monoclinic lead tellurite (PbTeO3) (#14) / Boltzmann equation in r2SCAN / average phonon broadening relative to mode frequency at 300 K from the BTE with the r2SCAN functional: 9.10 %
monoclinic Ge1 Mn1 O4 (#14), temperature: 300, grain: 20 / Boltzmann equation in r2SCAN / average phonon broadening relative to mode frequency at 300 K from the BTE with the r2SCAN functional: 0.84 % / r2SCAN BTE coherent share of κ_lat at 300 K: 1.09 %
cubic As1 Mg6 P3 (#206), temperature: 300 / Boltzmann equation in r2SCAN / average phonon broadening relative to mode frequency at 300 K from the BTE with the r2SCAN functional: 1.18 %
chalcopyrite cadmium tin arsenide, temperature: 300 / Boltzmann equation in r2SCAN / average phonon broadening relative to mode frequency at 300 K from the BTE with the r2SCAN functional: 1.33 % / r2SCAN BTE coherent share of κ_lat at 300 K: 1.42 %